Computed values

[HSE06] In2NiRh4Zn (P4/mmm, No. 123), Sn incorporated on the In sublattice (Sn_{In}) (site 2 of 2), 25% Sn: DOS within ~0.4 eV of EF = 0.224 states/eV per atom, spin polarization around the Fermi energy = -22.42 %, cell spin magnetic moment = 4.014 Bohr magnetons, maximum site-projected spin moment = 1.387 Bohr magnetons
[PBEsol] AuBa2Pd3Sn4 (P-4m2, No. 115), neutral missing Sn atom (v_{Sn}) (site 2 of 3), 30-atom cell: DOS within ~0.4 eV of EF = 0.565 states/eV per atom
[HSE06] Ni2PdSi3 (P4mm, No. 99): DOS within ~0.4 eV of EF = 0.231 states/eV per atom
[PBEsol] L12 CrNi3, neutral Ni-on-Cr antisite defect (Ni_{Cr}), 32-atom cell: DOS within ~0.4 eV of EF = 1.345 states/eV per atom, spin polarization around the Fermi energy = 52.74 %, cell spin magnetic moment = 11.99 Bohr magnetons, maximum site-projected spin moment = 1.996 Bohr magnetons